Si(111) surface with 2/3 ML of As and 1/3 ML of H at a strain of +1.4%
functional: PBEsol
ΔE$_{graft}$: -0.239 eV per site

NC on the Si face of 3C-SiC(111) at +2.5% strain
functional: VASP (PBE)
ΔE$_{graft}$: -0.194 eV per site
surface ionization potential: 9.92 eV
electron affinity: 8.72 eV